Computed values

compound & space group & theory & ΔE$_{f}$ [eV/atom] \\
\hline
NbScH$_{4}$ & P4/mmm & DFT-r2SCAN & -0.51 \\